Computed values

According to r2SCAN, tetragonal InCd3Hg3 (I4mm, No. 107) has a formation energy from the elements of 0.0 eV atom⁻¹.

At the r2SCAN level, rhombohedral CdHgTe2 (R3m, No. 160) shows a formation energy from the elements of -0.4 eV atom⁻¹.

At the r²SCAN+rVV10 level, InTaN2 (I-42d) shows a formation energy from the elements of -0.6 eV atom⁻¹.

According to r²SCAN+U, CuBO2 (R-3m) has a formation energy from the elements of -1.2 eV atom⁻¹.

According to r2SCAN, MgSnN2 (R-3m) has a formation energy from the elements of -0.4 eV atom⁻¹.

At the HSE06 level, orthorhombic Ta3CaON5 (Ama2, No. 40) shows a formation energy from the elements of -1.5 eV atom⁻¹.

At the HSE06 level, Li2NiSi2 (I41/amd) shows a formation energy from the elements of -0.3 eV atom⁻¹.

According to r²SCAN+U, Cu5TaO6 (P-1) has a formation energy from the elements of -1.4 eV atom⁻¹.

According to r2SCAN, hexagonal Zn6La2Si3 (P-62m, No. 189) has a formation energy from the elements of -0.5 eV atom⁻¹.

According to r2SCAN, monoclinic VBe2BO6 (C2, No. 5) has a formation energy from the elements of -2.5 eV atom⁻¹.

At the r²SCAN+rVV10 level, HgSe7 (P3121) shows a formation energy from the elements of 0.0 eV atom⁻¹.

According to r2SCAN, tetragonal Ga3Pd (P4_2/mnm, No. 136) has a formation energy from the elements of -0.2 eV atom⁻¹.